Calculated properties

[DD-PBE0 on HSE06 geometries] HfZrO4 (hafnium zirconate) [Pc, No. 7], Y-on-Zr substitution, polar orthorhombic phase, Hf and Zr in alternate (001) planes, charge +1, spin 1, about C1 symmetry, nucleus: Y with 8 O at 2.14 to 3.04 Å, part of the defect, 2.38 Å from the atom with the most spin (remark: a lower, rearranged state exists; the isotropic part lacks core polarization): A_iso(⁸⁹Y) = 2.19 MHz, axial component b of the ⁸⁹Y hyperfine tensor (where A∥ = a + 2b) = -0.33 MHz